First-principles data

Task: estimate the r2SCAN+rVV10 result for Mg2HgS3 (Fdd2).
Answer: bulk modulus 61 GPa

Task: estimate the r²SCAN result for Ge4La3Rh4 (Immm).
Answer: bulk modulus 119 GPa

Q: What does PBEsol give for PaSc3 (P-6m2)?
A: The bulk modulus is 67 GPa.

Q: What does r2SCAN+D4 give for Ga2Se5 (C2/m)?
A: The bulk modulus is 22 GPa.

Task: estimate the r2SCAN+rVV10 result for BiInSe3 (Pnma).
Answer: bulk modulus 36 GPa

Task: estimate the r²SCAN result for GaNb5 (Cmmm).
Answer: bulk modulus 171 GPa

Task: estimate the r2SCAN+U result for Ni8AlB15O32 (P1).
Answer: bulk modulus 204 GPa

Task: estimate the r²SCAN result for CuPt2S4 (P2/m).
Answer: bulk modulus 101 GPa